Calculated properties

FeGa2 in I4/mmm, tetragonal by DFT-r2SCAN => largest atomic moment 1.71 μB, magnetisation 0.00 T, size of the spin polarisation at Fermi level 0.00 %, lead of parallel spins over the best other order -128 meV per magnetic atom
MgCrF6 in R-3, rhombohedral by r²SCAN+U => shear modulus 36 GPa, Young's modulus 76 GPa